DFT results

amorphous InGaZnO4, Ga atom (with a share of the trapped electrons; neighbours O at 1.86, 1.89 and 1.96 Å; nearest metal In at 2.74 Å; 2.82 Å from the defect) at interstitial H (charge -1; as a hydroxyl; nearest metals Ga at 2.5 Å, Ga at 2.7 Å, In at 2.7 Å, Zn at 2.7 Å and Ga at 2.8 Å) / HSE06 on r²SCAN geometries (remark: such values missed their lab check; a learned potential made the glass; it may ionize in a larger cell; metals trap two of the electrons, and in HSE06 such forms are almost never as stable as charge +1; includes a lasting rearrangement of the glass) / ⁷¹Ga C_Q -18.3 MHz / quadrupole asymmetry parameter η 0.72